YMnGeO₅ in P-1, Sb_Ge, substitution level 1/4 by PBEsol+DMFT => highest long-lived on-site d-electron moment in the paramagnetic (PM) phase 4.829 Bohr magnetons, maximum equal-time d-shell moment 4.847 Bohr magnetons
MgLaCu₂Ga₂ in P-3m1, (11-20)-oriented surface, 8.5 Å thick film by BLYP => electronic DOS in a window of about ±0.2 eV centered on the Fermi energy 0.770 states/eV per atom
Sc₄CSn₂ in I4/mmm, (001)-oriented surface, 7.4 Å thick film by PBEsol => E_vac − E_CBM 3.60 eV
TiCoSn in P6₃/mmc, (11-20)-oriented surface, 8.8 Å thick film by HSE06 => work function Φ 4.71 eV